Calculated properties

We ran r²SCAN on TaW3Mo2N6 (P3m1) (+1.6% biaxial strain in the (0001) plane, other dimensions held) and found that its ⟨dNN⟩ is 2.199 Å, its distance from molybdenum to the closest atom in its first coordination shell is 2.233 Å and its maximum first-shell bond length around molybdenum is 2.266 Å.
When In4Ga2P5As (Pm) (+2% biaxial strain in the (100) plane) is calculated with HSE06@PBE, the theoretical VBM–CBM gap is 0.94 eV.
When tetragonal SrCdF4 (P4/mmm) is calculated with PET-MAD-S 1.6 (machine-learned potential), the Voigt–Reuss–Hill shear modulus is 26.00 GPa, the E_VRH is 71.16 GPa, the elastic stiffness coefficient c11 is 135.7 GPa, the elastic stiffness coefficient c12 is 74.85 GPa, the elastic stiffness coefficient c13 is 59.16 GPa and the elastic stiffness coefficient c33 is 153.3 GPa.
We ran GGA-PBE on orthorhombic ordered Ga0.5Al0.25In0.25Sb (Pmm2) (uniaxially strained by +4.5% along [010]) and found that its cell volume per atom is 32.4 Å³/atom.